Computed values

## dissociation of adsorbed CH₂CC into adsorbed CHCC and H on Rh(211)
r²SCAN+rVV10//rev-vdW-DF2 results
remark: the same calculation in rev-vdW-DF2 missed its lab check; the slab's lower magnetic state isn't used
forward activation barrier from the adsorbed reactant: 0.94 eV

## loss of Cl from Al(CH₃CH(CH₂)CH₃)Cl* forming Al(CH₃CH(CH₂)CH₃)* and Cl* over Al₃Ti(110) (Al-terminated)
RPBE//rev-vdW-DF2 results
forward activation barrier from the adsorbed reactant: 0.24 eV

## reaction Al(C2H5)2(dmap)* → Al(C2H5)2* + dmap* on Al/Ni-terminated NiAl(110), dmap: 1-dimethylamino-2-propoxide
harmonic transition-state theory on RPBE//rev-vdW-DF2 results
log10(k_rev/s⁻¹) at 300 °C, per site at unit coverages: 8.5
log10 of the probability of reaction per surface impingement from the gas at 300 °C: -13.4

## entrance-channel complex of the gas-phase WCl₅ + SiH₃N(CH₃)₂ → W(N(CH₃)₂)Cl₄ + SiH₃Cl exchange reaction, S = 1/2
ωB97X-D3(BJ) results
entropy relative to the separated reactants at 298 K and 1 bar: -193.9 J/(mol K)
sum of Hirshfeld atomic charges Σq over the fragment from reactant 1: -0.16 e
sum of atomic spin populations over the first reactant: 0.98

## gas-phase reaction GaEt3 + NH3 → GaEt2(NH2) + C2H6
transition-state theory on PBE0-D3(BJ) results
remark: not checked against measurements; the barrier from the reactants' complex may be much higher
decadic logarithm of the rate per molecule (s⁻¹) at T = 200 °C with 100 Pa of the co-reactant: -3.9
decadic logarithm of the rate per molecule (s⁻¹) at T = 300 °C with 100 Pa of the co-reactant: -2.7
decadic logarithm of the rate per molecule (s⁻¹) at T = 400 °C with 100 Pa of the co-reactant: -1.9

## aluminium arsenide, As vacancy, q = +3, defect density 1×10²⁰ cm⁻³, without phonon-carrier scattering
PBEsol (partly with r²SCAN force constants) + T-matrix and Boltzmann transport results
remark: the same calculation in r2SCAN missed its lab check on dopants that give free carriers; the defect's scattering is probably a little low; a lower structure may have been missed; this charge state may not be the stable one
lattice contribution to thermal conductivity at 300 K including boundary scattering with Lb = 20 nm: 4.57 W m-1 K-1
lattice contribution to thermal conductivity at 300 K including boundary scattering with Lb = 100 nm: 7.62 W m-1 K-1
lattice contribution to thermal conductivity at 300 K including boundary scattering with Lb = 1000 nm: 11.8 W m-1 K-1

## amorphous InGaZnO4 (cooled at 270 K/ps), H atom (neighbours Zn at 1.70 Å (which has 4 O), Zn at 1.93 Å (4 O), In at 2.04 Å (5 O); nearest O at 2.71 and 2.78 Å) at an O vacancy holding one H (charge +1; as H on metal; the missing O was bonded to 2 In and 2 Zn; nearest metals Zn at 1.7 Å, Zn at 2.0 Å, In at 2.1 Å, In at 3.0 Å and In at 3.5 Å)
r²SCAN results
remark: such values missed their lab check, which had only other elements; a learned potential made the glass
²H QCC (C_Q): 0.045 MHz
η (EFG): 0.81

## amorphous In-Zn oxide (In:Zn = 1:2), In atom (bonded to 5 O and 1 H; to 6 O without the defect; 2.21 Å from the defect) at an O vacancy holding two H (charge +2; as one H on metal and a hydroxyl; the missing O was bonded to 2 In and 2 Zn; nearest metals Zn at 1.9 Å, In at 2.0 Å, In at 2.3 Å, Zn at 3.0 Å and Zn at 3.5 Å)
r²SCAN results
remark: such values missed their lab check, which had only other elements; a learned potential made the glass
¹¹⁵In quadrupole coupling C_Q (eQV_zz/h): 129 MHz
η (EFG): 0.49

## dizirconium silicide in I4/mcm, 0.2 at.% Zr-rich
r²SCAN + transition-state theory with r²SCAN vibrations results
remark: this method missed its lab check on diffusion in compounds; a lower path may exist
in-plane (basal) diffusion activation energy Q of Si at 300 °C (net atomic transport, not tracer): 5.24 eV
common logarithm of the basal-plane net-transport diffusivity (not the tracer value) of silicon in cm²/s at 100 °C: -72.9
common logarithm of the basal-plane net-transport diffusivity (not the tracer value) of silicon in cm²/s at 300 °C: -48.1
common logarithm of the basal-plane net-transport diffusivity (not the tracer value) of silicon in cm²/s at 400 °C: -41.3
D0,⟂c(Si), net-transport diffusion coefficient, not tracer: 0.01 cm²/s
Va of basal-plane D_Si (net-transport diffusivity, not tracer): 0.76 atomic volumes

## gas-phase reaction Co(acac)2 → Co(CH3C(O)CHCO)(acac) + CH3, acac: acetylacetonate
PBE0-D3(BJ) results
remark: not checked against measurements; a ground state's spin is unsure
enthalpy change for the reaction at 298 K: 340.8 kJ/mol
reaction entropy at 298 K and 1 bar: 171 J/(mol K)

## reaction of adsorbed Al(N(CH₃)₂)2 with adsorbed CoCl₂ to give adsorbed Al(N(CH₃)₂)2Cl and CoCl on the Al/Co-terminated (110) surface of CoAl
harmonic transition-state theory on optB88-vdW//rev-vdW-DF2 results
remark: the same calculation in rev-vdW-DF2 missed its lab check on barriers; the program warned about an electronic state
log10(k_rev/s⁻¹) at 300 °C, per site at unit coverages: 3.4

## tetragonal (P42/nmc) ZrO2 with uncompensated vacancies on 1.56% of the O sites, clamped to the polar phase's (001) plane at 0% biaxial strain, in its own lowest orientation, Zr32O63 cell
r²SCAN results
remark: not checked against measurements
smallest of the three pseudocubic lattice parameters: 5.073 Å
second-longest pseudocubic lattice parameter: 5.087 Å
longest pseudocubic lattice constant: 5.284 Å

## F on O's site in amorphous Ga2O3, at an O site originally bonded to Ga at 1.81 Å, Ga at 1.87 Å, Ga at 1.92 Å
HISS results
remark: a learned potential made the glass; not checked against measurements; one site in one model
energy of the oxygen vacancy filling reaction with half a molecule of F₂ (defect charge 0 unfilled and +1 filled, Fermi level at the conduction band minimum, negative if favoured): -3.65 eV
energy of the oxygen vacancy filling reaction with half a molecule of F₂ (defect charge +2 unfilled and +1 filled, Fermi level at the conduction band minimum, negative if favoured): -5.36 eV

## elemental silicon, Zn_Si defect, charge -1, spin 1/2, about Cs symmetry, nucleus: Si with 3 Si at 2.34 to 2.35 Å and 1 Zn at 2.50 Å, with the most spin
DD-PBE0 on HSE06 geometries results
net unpaired spin inside the atomic Voronoi polyhedron: 0.258 electrons

## pseudomorphic Pt on Al(100), 1 monolayer
r²SCAN+rVV10 results
electron work function: 5.07 eV
d_min between first-ML atoms and substrate Al: 2.50 Å
abs(ms) per atom in the topmost layer, Hirshfeld partitioning: 0.00 μB
top-layer d-band centroid relative to the Fermi energy: -2.97 eV

## pristine (100) surface of TiN, reaction HCOOH → O2CH* + H* (by O-H scission, with the H going to the surface's N), 1.16 nm² surface unit cell, gas-phase pressure of 10 Pa
transition-state theory on r²SCAN+rVV10 results
remark: this method missed its lab check on sticking probabilities
base-10 logarithm of the Arrhenius A factor for reaction from the adsorbed precursor state in s⁻¹ at 250 °C: 12.7
common logarithm of the forward reaction rate coefficient (per second, from the adsorbed state) at 250 °C: 13.0
log10(k_rev/s⁻¹) at 250 °C: 6.9
log10 of the site-normalised forward rate (s⁻¹) at 250 °C, reverse step neglected: 4.5

## Ru(0001) (clean surface), surface Ru atom (bonded to 2 H and 9 Ru; level with the adsorbate-free surface's top heavy atom) beside reacted H2 (split into 2 × H (on Ru)), coverage = 0.99/nm2
r²SCAN ΔSCF on r²SCAN+rVV10 geometries results
remark: other products may be lower
binding energy Eb of the ruthenium 3d5/2 level with respect to the Fermi energy after calibration to one experimental line: 279.72 eV
Ru 3d5/2 core-level shift with respect to the substrate line: -0.27 eV
initial-state contribution to the substrate-referenced ruthenium 3d5/2 binding-energy shift: -0.20 eV
relaxation contribution to the Ru 3d5/2 chemical shift with respect to the substrate peak: -0.07 eV

## bond scission in CH₃CH₂CH₂* yielding CH₃CH₂CH* + H* on Si-terminated HfSi(210) (axes chosen so that b < c < a)
r²SCAN+rVV10//rev-vdW-DF2 results
remark: not checked against measurements
reaction energy relative to isolated adsorbed species, without coadsorbate interactions: -0.43 eV

## Si dangling bond (backed by one Ge, one O and one Si) near the interface of HfO₂/SiO₂ on Si₀.₇₅Ge₀.₂₅(001) strained to Si, 0.6 Å into the Si0.75Ge0.25 from interface 1, the upper (001) face of Si0.75Ge0.25 against SiO2, total charge 0, reaction: among the atoms of Si-Cl + H2O, a step that breaks Si-Cl and O-H and forms Si-O, Hf-Cl and O-H
HISS results
remark: one path at one site in one model; not checked against measurements
reaction energy (negative = exothermic): -2.18 eV

## ionizing electron collision that splits a free GeCl molecule to give Cl + Ge⁺ + 2e
B2GP-PLYP-D3(BJ)//ωB97X-D3(BJ) results
remark: not checked against measurements
minimum energy thermochemically required for the reaction at 0 K: 11.75 eV

## β-Si3N4(0001) with 6.0 Si-H and 6.0 NH per nm², HfCl4 adsorbed, 1.50 nm² cell
rev-vdW-DF2//r²SCAN+rVV10 results
remark: not checked against measurements
adsorption energy for molecular (undissociated) adsorption, negative if favorable: -0.56 eV

## an isolated pair of neutral He and Mo atoms, lowest electronic state found, relative to the separate atoms
scalar-relativistic PBE0 results
remark: not checked against measurements
interaction potential at an internuclear distance of 1.3 Å: 5.921 eV
interaction potential at an internuclear distance of 1.4 Å: 4.211 eV
interaction potential at an internuclear distance of 1.5 Å: 2.938 eV
interaction potential at an internuclear distance of 1.6 Å: 2.060 eV
interaction potential at an internuclear distance of 1.8 Å: 1.090 eV
interaction potential at an internuclear distance of 2 Å: 0.634 eV

## a-SiO₂ slab with 4.1 surface OH per nm², reaction O-[C3H9Si]* + WF6 → O-WF5* + [C3H9Si]F at a full inhibitor layer of (dimethylamino)trimethylsilane (bound by SiMe3(NMe2) + H* → SiC3H9* + C2H7N; 2.8 per nm²), less one molecule per cell,, 1.45 nm² surface unit cell, gas-phase pressure of 10 Pa
transition-state theory on rev-vdW-DF2//r²SCAN+rVV10 results
remark: not checked against measurements; one patch of a glass that a learned potential made; the slab has a lower form; with estimated vibrations
common logarithm of the forward reaction rate coefficient (per second, from the adsorbed state) at 400 °C: -3.4

## electron-attachment-induced fragmentation of vapor-phase SiF₄ into SiF₃⁻ and neutral F
B2GP-PLYP-D3(BJ)//ωB97X-D3(BJ) results
remark: not checked against measurements
minimum energy thermochemically required for the reaction at 0 K: 4.64 eV

## the aqueous cleavage of the Hf-O bond of Hf(OH)3-OTi(OH)3 (a cluster model of doped or mixed HfO2) by HCl, 3 further explicit waters, etchant at 1 mol/L, its parts already together, a path on which the metal first binds the new group
ωB97M-V/SMD//B3LYP-D4 results
remark: this method missed its lab check; the metal has fewer neighbors than in many solids, so may react far more easily than its film; the metal may hold too few waters; ωB97M-V's barriers on metals are below measured ones; forms with a further bridge, which can be much lower, were left out
gas-phase electronic energy component of the Gibbs free energy of activation at 25 °C: 33.5 kJ/mol
solvation part of ΔG_act (continuum model, T = 25 °C): 41.6 kJ/mol
zero-point energy contribution to the Gibbs free energy of activation at 25 °C: 1.1 kJ/mol
thermal enthalpy correction to ΔG‡ (excluding ZPE) at 25 °C: -3.8 kJ/mol
−TΔS contribution to ΔG‡ at 25 °C: 7.6 kJ/mol

## AlN(10-10), with one OH on each top Al and one H on each top N, surface Al atom (bonded to O and 3 N; 1.6 Å below the surface's top heavy atom; one of 6 alike)
PBEsol ΔSCF on r²SCAN+rVV10 geometries results
remark: its lab check passed, but had no case like this; the surface is metastable, as it has a lower form
Al 2p3/2 core-level shift with respect to the substrate line: 0.16 eV

## gas-phase dissociation Hf(OMe)4⁺ → Hf(OMe)3 + OCH3⁺ (rearranged)
ωB97M-V//ωB97X-D3(BJ) results
remark: not checked against measurements
energy of dissociation at 0 K: 3.13 eV

## electron-attachment-induced fragmentation of vapor-phase CrF₃ into CrF₂⁻ and neutral F
PBE0-D3(BJ)//ωB97X-D3(BJ) results
remark: not checked against measurements
minimum energy thermochemically required for the reaction at 0 K: 2.91 eV

## gas-phase reaction P(NEtMe)3 → PH(NEtMe)2 + MeN=CHMe
CCSD(T)//PBE0-D3(BJ) results
remark: not checked against measurements
ΔH(298 K) of reaction: 91.6 kJ/mol

## gas-phase DI process e⁻ + AuCl(CO) → 2e⁻ + AuCl⁺ + CO
r²SCAN-D4//ωB97X-D3(BJ) results
remark: not checked against measurements
minimum energy thermochemically required for the reaction at 0 K: 13.00 eV

## gaseous n-C6H14, name: hexane
ωB97M-V without VV10//ωB97X-D3(BJ) results
dipole moment: 0.00 D
isotropic static electronic polarizability: 11.8 Å^3

## GaN(10-10) (clean surface), etch step PF3(g) → F (on 1 Ga) + PF2 (on 1 Ga and 1 N) (PF3 breaking its P-F bond), supercell cross-section 0.99 nm²
r²SCAN+rVV10 results
remark: the path starts from an adduct; the saddle covers only a later part of the step
zero-point energy term ΔZPE in the reaction barrier from the adsorbed state: -0.01 eV